Simulation summary

With TM, we obtain for a neutral Te antisite on the Ti site in titanium tin telluride Ti₄SnTe₈ in No. 119 (26-atom supercell, elemental reference states) (remark: doubtful: it includes the strain energy of another functional's geometry) a formation energy of 2.25 eV. With DFT-HSE06, we obtain for a neutral P antisite on the As site (site 2 of 3) in Al₂As₃Ga₄P₃ in No. 6 (24-atom supercell, elemental reference states) (remark: doubtful: it includes the strain energy of another functional's geometry) a formation energy of -0.15 eV. Calculations on the neutral H interstitial in bismuth ruthenium oxide BiRu₃O₆ in No. 146 (30-atom supercell, elemental reference states) with r2SCAN+D3(BJ) yield a formation energy of 0.23 eV. With DFT-HSE06, we obtain for a neutral As vacancy (site 3 of 3) in B6PAs3Sb2 in P3m1 (48-atom cell, from the pure elements) (remark: doubtful: it includes the strain energy of another functional's geometry) a formation energy of 5.88 eV. Calculations on the neutral H interstitial in lanthanum uranium oxide La₆UO₁₂ in No. 148 (38-atom supercell, elemental reference states) with GAM (remark: doubtful: it includes the strain energy of another functional's geometry) yield a formation energy of -0.07 eV. With DFT-r2SCAN, we obtain for a neutral Ta vacancy defect (8-fold site) in Ta-Mn-Al compound Ta₄Mn₅Al in No. 123 (40-atom supercell, elemental reference states) (remark: doubtful: the reference from which the result counts may be unsound) a formation energy of 4.46 eV. With DFT-r2SCAN, we obtain for a neutral Ni vacancy defect in strontium palladium nickel antimonide SrPdNiSb₂ in No. 129 (30-atom supercell, elemental reference states) a formation energy of 0.19 eV. Calculations on a neutral Ga vacancy defect (site 1 of 3) in indium gallium aluminum nitride InGa₃AlN₅ in No. 160 (40-atom supercell, elemental reference states) with DFT-PBEsol (remark: doubtful) yield a formation energy of 7.18 eV. With PET-OMAD-S (machine-learned potential), we obtain for a neutral Mo vacancy defect in Ti-Mo-Pd compound TiMoPd₆ in No. 25 (32-atom supercell, elemental reference states) a formation energy of 1.68 eV. With DFT-HSE06, we obtain for a neutral Nb vacancy in Ti2NbSn in Fm-3m (32-atom cell, from the pure elements) (remark: doubtful: it includes the strain energy of another functional's geometry) a formation energy of 0.87 eV. With DFT-r2SCAN, we obtain for a neutral Ti vacancy defect in Ti-Co-Al compound Ti₃Co₂Al₃ in No. 189 (24-atom supercell, elemental reference states) a formation energy of 3.60 eV. With DFT-PBEsol, we obtain for a neutral Cd vacancy defect (site 4 of 8) in ordered CdS₀.₅Se₀.₅ in No. 160 (48-atom supercell, elemental reference states) a formation energy of 3.36 eV. Calculations on a neutral Ga vacancy defect in Ba-Au-Ga compound Ba₃AuGa in No. 69 (30-atom supercell, elemental reference states) with PET-OMAD-S (machine-learned potential) yield a formation energy of 1.42 eV. Calculations on a neutral S vacancy (site 4 of 5) in MgZn5S5Se in Cm (36-atom cell, from the pure elements) with r2SCAN+rVV10 (remark: doubtful: it includes the strain energy of another functional's geometry) yield a formation energy of 4.39 eV. Calculations on a neutral O vacancy (site 1 of 3) in Sr2ZrTaO6 in P-1 (30-atom cell, from the pure elements) with MS-B86bl (remark: doubtful: it includes the strain energy of another functional's geometry) yield a formation energy of 6.21 eV. With rVV10, we obtain for a neutral I antisite on the Te site (next to 1 Cr and 2 Te) in CrITe₂ in No. 12 (24-atom supercell, elemental reference states) a formation energy of -0.06 eV.